First-principles data

r2SCAN predicts that Rb2BeP2 (#36) has a magnetic moment of 0.0 μB/atom.
PBE+D3 gives C4O2N4S2 (#12) a magnetic moment of 0.0 μB/atom.
r²SCAN+U predicts that CuCrF5 (#15) (remark: the magnetic order is undecided) has a magnetic moment of 0.0 μB/atom.
r2SCAN predicts that LaRuP (#129) has a magnetic moment of 0.0 μB/atom.
r2SCAN predicts that Ba2InHO3 (#71) has a magnetic moment of 0.0 μB/atom.
r²SCAN+U+rVV10 predicts that Co2(PO4)F (#15) has a magnetic moment of 0.0 μB/atom.
r2SCAN gives Ag3VTe4 (#215) a magnetic moment of 0.0 μB/atom.
r²SCAN+U predicts that Cr2O3 (P212121) has a magnetic moment of 0.0 μB/atom.